{"compound": "Li₃MoO₄", "space_group": "No. 121", "method": "a fit to the RPA's screening (on r²SCAN's bands)", "inverse screening radius [Å⁻¹]": 1.39}
{"compound": "In3GaSb4", "space_group": "P-43m", "method": "Boltzmann equation in r²SCAN+rVV10", "fraction of the phonon thermal conductivity carried by interband tunneling at 300 K (r2SCAN BTE) [%]": 0.94, "κph anisotropy ratio (max/min, 300 K, r2SCAN-BTE)": 1.00, "κ_lat along the lowest-conductivity axis (T = 300 K, BTE, r²SCAN) [W/m-K]": 11.83, "r2SCAN Boltzmann-equation mean phonon linewidth relative to frequency at 300 K [%]": 0.83, "r²SCAN+rVV10 κl,avg at T = 300 K [W/m-K]": 11.8}
{"compound": "Ba6ZrS8", "space_group": "Fm-3m", "method": "r2SCAN meta-GGA", "V/N [Å³ per atom]": 33}
{"compound": "MgBe2As2", "space_group": "P-3m1", "method": "r²SCANh", "ε(0)": 18}